Calculated properties

Compound	System	Theory	Remark	Result
N_O with added F near the a-Al2O3/a-InGaZnO4 interface	d_int = 0.2 Å (in a-InGaZnO4, from interface #1)	HISS	one site in one model; a metastable level in HSE06; the glass itself may hold the carrier; its depth differs with its charge; the same calculation in HSE06 missed its lab check	thermodynamic transition level ε(+1/0) relative to the valence band maximum of amorphous InGaZnO4 2.57 eV; thermodynamic transition level ε(0/-1) relative to the valence band maximum of amorphous InGaZnO4 2.70 eV
OSiMe3- and OH-terminated amorphous SiO2 (2.1 and 2.1 per nm², respectively)	surface O atom (bonded to H and Si, and to Hf of the adsorbate; donating an H bond to O; 3.8 Å below the adsorbate-free surface's top heavy atom) beside reacted Hf(OMe)4 (turned into C4H13HfO4 (with H from the slab, on O)), coverage 0.69 × 10¹⁴ cm⁻²	HSE06 ΔSCF on r²SCAN+rVV10 geometries	its lab check passed, but had no case like this; one small patch, and a learned potential made the glass; the surface is metastable, as it has a lower form; other products may be lower	BE(O 1s) relative to E_vac of the surface prior to adsorption (single-line experimental calibration) 538.41 eV; O 1s chemical shift referenced to the substrate's own O 1s line 0.87 eV
a-InGaO (In:Ga = 1:2)	O atom (bonded to 3 In and 1 Ga; 3.74 Å from the defect) at interstitial H (charge -1; as H on metal; nearest metals Ga at 1.5 Å, Ga at 1.9 Å, Ga at 2.8 Å, In at 3.0 Å and Ga at 3.1 Å)	r2SCAN	not checked against measurements; a learned potential made the glass; usually not the lowest form at this charge; without the cell's charged background, about 0.2 eV higher per unit of positive charge; with the core hole its sign may differ	initial-state chemical shift of the O 1s binding energy from its mean in the defect-free film -0.22 eV; change in the atom's initial-state O 1s binding energy on introducing the defect -0.08 eV
GaN	gallium-site germanium complexed with gallium-site cadmium (Ge_{Ga}–Cd_{Ga}), charge-state-specific ground-state geometry	DD-r²SCAN	not checked against measurements	relaxation volume for q = +1, EF at the VBM 7.7 Å³; Ω_rel for q = +1 with EF at the conduction-band minimum 13.7 Å³; dE_f/dε_∥ ((001) biaxial strain, tension positive, charge state +1, EF = E_VBM) -166 meV/%; strain sensitivity of the defect formation energy under [100] uniaxial tensile stress, signed minimum over orientations (q = +1, Fermi level at VBM) -91 meV/%; formation energy change per unit tensile strain under [100] uniaxial stress, highest value over orientations, q = +1, EF at the valence band maximum -33 meV/%
dissociation of adsorbed HCHO to adsorbed CH2 and O on Rh(111) with 1.9 preadsorbed acetylacetonate ligands per nm²	1.57 nm² cell, acac: acetylacetonate	harmonic transition-state theory on RPBE//rev-vdW-DF2	-	log10(kf/s⁻¹) at 200 °C 1.4; log10(kf/s⁻¹) at 300 °C 3.5; log10(kf/s⁻¹) at 400 °C 4.9; base-10 logarithm of the per-site reverse rate constant in s⁻¹ at 300 °C and unit coverages 3.6
non-crystalline In–Ga–Zn oxide with [In]:[Ga]:[Zn] = 1:3:2	Ga atom (bonded to 4 O; to 5 O without the defect; 3.25 Å from the defect) at an O vacancy holding one H (charge +1; as H on metal; the missing O was bonded to 2 In, 1 Ga and 1 Zn; nearest metals In at 2.0 Å, Zn at 2.1 Å, In at 2.4 Å, Ga at 3.0 Å and Ga at 3.3 Å)	r2SCAN	not checked against measurements; a learned potential made the glass; without the cell's charged background, about 0.2 eV higher per unit of positive charge; with the core hole its sign may differ	initial-state chemical shift of the Ga 1s binding energy from its mean in the defect-free film 0.24 eV; change in the atom's initial-state Ga 1s binding energy on introducing the defect 0.31 eV
non-crystalline In–Ga–Zn oxide with [In]:[Ga]:[Zn] = 1:2:1	Zn atom (neighbours O at 1.86, 1.96, 1.97 and 2.11 Å; nearest metal Zn at 2.68 Å; 3.55 Å from the defect) at interstitial H (charge +1; as a hydroxyl; nearest metals Ga at 2.3 Å, In at 2.6 Å, Ga at 2.8 Å, Ga at 2.8 Å and Ga at 2.9 Å)	LAK ΔSCF on r²SCAN geometries	not checked against measurements; a learned potential made the glass; without the cell's charged background, about 0.2 eV higher per unit of positive charge	Zn 2p chemical shift in binding energy, referenced to the average of all Zn sites in the defect-free film 0.56 eV
reaction IrF6* → IrF5* + F* on Si-terminated IrSi(011) (axes b < a < c) precovered with 7.6 CH3 per nm²	cell cross-section 1.57 nm^2	harmonic transition-state theory on RPBE//rev-vdW-DF2	the layer rearranges into a higher form than its reference, and a lower one may exist; may be too fast, as any rise to the separated fragments isn't counted	log10(kf/s⁻¹) at 200 °C 6.6; log10(kf/s⁻¹) at 300 °C 7.5; log10(kf/s⁻¹) at 400 °C 8.2
reaction SiH3CH3* → CH3* + SiH3* on Ru/Si-terminated CsCl-type RuSi(110) precovered with 2.1 tmm per nm²	0.97 nm² cell, tmm: trimethylenemethane	harmonic transition-state theory on optB88-vdW//rev-vdW-DF2	the same calculation in rev-vdW-DF2 missed its lab check on clean surfaces' barriers; it may split as it lands; the surface itself rearranges	log10(kf/s⁻¹) at 200 °C -9.6; log10(kf/s⁻¹) at 300 °C -5.7; log10(kf/s⁻¹) at 400 °C -3.0
N substituting for O near the a-HfO2/a-InGaZn4O7 interface	d = 5.5 Å from interface 2 into a-HfO2, local coordination 4 × Hf	HISS	one site in one model; a metastable level in HSE06; includes a wider rearrangement of the stack; not converged with the cell's size; the same calculation in HSE06 missed its lab check	thermodynamic transition level ε(+4/+3) relative to the valence band maximum of amorphous InGaZn4O7 3.09 eV; thermodynamic transition level ε(+3/+2) relative to the valence band maximum of amorphous InGaZn4O7 2.89 eV; thermodynamic transition level ε(+2/+1) relative to the valence band maximum of amorphous InGaZn4O7 3.02 eV; thermodynamic transition level ε(+1/0) relative to the valence band maximum of amorphous InGaZn4O7 3.21 eV
an extra P atom in amorphous MoN	relaxed from the largest voids, mean over sites	r2SCAN	this method missed its lab check; a learned potential made the glass; single hops understate the barrier to diffusion	minimum single-hop barrier 1.69 eV; saddle-point solution energy of the lowest-barrier hop vs. bulk P 1.96 eV
an O vacancy near the interface of GeO2 on Ge(001) (model 2)	1.5 Å into the Ge from interface 1, total charge 0, reaction: Ge-Ge + H2O → Ge-OH + H-Ge	RPBE + transition-state theory with a kT/h prefactor	one path at one site in one model; not checked against measurements	log10 kf (kf in s⁻¹, ZPE-corrected) at 125 °C -12.6; log10 kf (kf in s⁻¹, ZPE-corrected) at 400 °C -1.9
a-InZnO (In:Zn = 5:1)	O atom (neighbours In at 2.11 Å (which has 5 O), In at 2.12 Å (5 O), In at 2.23 Å (6 O), In at 2.27 Å (6 O); 3.8 Å from the defect) at an O vacancy (charge +2; the missing O was bonded to 3 In; nearest metals In at 1.9 Å, In at 2.1 Å, In at 3.0 Å, In at 3.6 Å and In at 3.7 Å)	r²SCAN with a full core hole	such values missed their lab check; a learned potential made the glass; includes a lasting rearrangement of the glass	O K-edge XAS onset shift vs. the same atom in the defect-free structure -0.27 eV; O K-edge absorption centroid shift relative to the same atom without the defect 0.56 eV
gaseous MnCp(C2Me2)(CO)	name: (2-butyne)(carbonyl)(cyclopentadienyl)manganese	binary-encounter-Bethe (BEB) theory on Hartree-Fock orbitals with an ωB97M-V threshold	not checked against measurements; a ground state's spin is unsure	ionization rate constant Kiz for Maxwellian electrons at Te = 2 eV 1.4e-15 m³/s; ionization rate constant Kiz for Maxwellian electrons at Te = 3 eV 7.6e-15 m³/s; ionization rate constant Kiz for Maxwellian electrons at Te = 5 eV 3.8e-14 m³/s; ionization rate constant Kiz for Maxwellian electrons at Te = 10 eV 1.8e-13 m³/s
thallium-doped 4H-SiC (P6_3mc) containing 1.3×10²¹ cm⁻³ of substitutional Tl_Si (2.78% of that sublattice)	neutral impurity under periodic boundary conditions, hexagonal-layer site surrounded by 4 C, site-symmetry group 3m, cell held at the undoped r2SCAN lattice, without spin-orbit coupling	HSE06 on r²SCAN geometries	not checked against measurements; another form is close in energy, and other methods may prefer it	total magnetic moment per dopant 1 μ_B; magnetic moment of the thallium atom 0.08 μ_B; magnetization on the sites adjacent to Tl 0.35 μ_B
bare anatase TiO2(101)	ordered monolayer of the carboxylic acid C7H5F9O2 (R-COOH → RCOO* + H*, R = 1H,1H,2H,2H-perfluorohexyl, H* on a surface anion)	rev-vdW-DF2	not checked against measurements; a small difference, which magnifies errors	reaction energy per additional molecule as coverage goes from 2.07 to 2.58 nm⁻² (negative if favourable) -1.9 eV; reaction energy per additional molecule as coverage goes from 2.58 to 3.45 nm⁻² (negative if favourable) -1.3 eV